Computed values

formula & space group & case & functional & remark & result \\
\hline
CdO & Fm-3m & electron transport & HSE06+SOC & - & Seebeck coefficient at 300 K and a carrier concentration of 1e+18 cm⁻³ -266 μV K⁻¹; Seebeck coefficient at 300 K and a carrier concentration of 1e+19 cm⁻³ -101 μV K⁻¹; Seebeck coefficient at 300 K and a carrier concentration of 1e+20 cm⁻³ -26 μV K⁻¹ \\
wurtzite CdS & P63mc & holes & HSE06+SOC & - & Seebeck coefficient at 300 K and a carrier concentration of 1e+18 cm⁻³ 565 μV K⁻¹; Seebeck coefficient at 300 K and a carrier concentration of 1e+19 cm⁻³ 369 μV K⁻¹; Seebeck coefficient at 300 K and a carrier concentration of 1e+20 cm⁻³ 190 μV K⁻¹; Seebeck coefficient at 300 K and a carrier concentration of 1e+21 cm⁻³ 67 μV K⁻¹ \\
BaF5ISn2 & Pmma & hole-type charge carriers & r2SCAN+SOC & - & Seebeck coefficient at 300 K and a carrier concentration of 1e+18 cm⁻³ 526 μV K⁻¹; Seebeck coefficient at 300 K and a carrier concentration of 1e+19 cm⁻³ 328 μV K⁻¹; Seebeck coefficient at 300 K and a carrier concentration of 1e+20 cm⁻³ 136 μV K⁻¹; Seebeck coefficient at 300 K and a carrier concentration of 1e+21 cm⁻³ 19 μV K⁻¹ \\
C4H8BNaO4 & C2/c & electron transport & r2SCAN+SOC & - & Seebeck coefficient at 300 K and a carrier concentration of 1e+18 cm⁻³ -572 μV K⁻¹; Seebeck coefficient at 300 K and a carrier concentration of 1e+19 cm⁻³ -374 μV K⁻¹; Seebeck coefficient at 300 K and a carrier concentration of 1e+20 cm⁻³ -184 μV K⁻¹; Seebeck coefficient at 300 K and a carrier concentration of 1e+21 cm⁻³ -50 μV K⁻¹ \\
Hf3Lu4O12 & P-1 & hole-type charge carriers & r2SCAN+SOC & The holes are so heavy that they may hop rather than move in bands, which the calculation assumes & Seebeck coefficient at 300 K and a carrier concentration of 1e+18 cm⁻³ 769 μV K⁻¹; Seebeck coefficient at 300 K and a carrier concentration of 1e+19 cm⁻³ 571 μV K⁻¹; Seebeck coefficient at 300 K and a carrier concentration of 1e+20 cm⁻³ 373 μV K⁻¹; Seebeck coefficient at 300 K and a carrier concentration of 1e+21 cm⁻³ 180 μV K⁻¹ \\
La2O9Si3 & P63/m & electron transport & r2SCAN+SOC & - & Seebeck coefficient at 300 K and a carrier concentration of 1e+18 cm⁻³ -617 μV K⁻¹; Seebeck coefficient at 300 K and a carrier concentration of 1e+19 cm⁻³ -420 μV K⁻¹; Seebeck coefficient at 300 K and a carrier concentration of 1e+20 cm⁻³ -237 μV K⁻¹; Seebeck coefficient at 300 K and a carrier concentration of 1e+21 cm⁻³ -102 μV K⁻¹ \\
Cl3Er & C2/m & hole-type charge carriers & HSE06 hybrid DFT & - & Seebeck coefficient at 300 K and a carrier concentration of 1e+18 cm⁻³ 612 μV K⁻¹; Seebeck coefficient at 300 K and a carrier concentration of 1e+19 cm⁻³ 414 μV K⁻¹; Seebeck coefficient at 300 K and a carrier concentration of 1e+20 cm⁻³ 223 μV K⁻¹; Seebeck coefficient at 300 K and a carrier concentration of 1e+21 cm⁻³ 77 μV K⁻¹ \\
rock-salt AgBr & Fm-3m & electron transport & HSE06+SOC & - & Seebeck coefficient at 300 K and a carrier concentration of 1e+18 cm⁻³ -298 μV K⁻¹; Seebeck coefficient at 300 K and a carrier concentration of 1e+19 cm⁻³ -123 μV K⁻¹; Seebeck coefficient at 300 K and a carrier concentration of 1e+20 cm⁻³ -32 μV K⁻¹ \\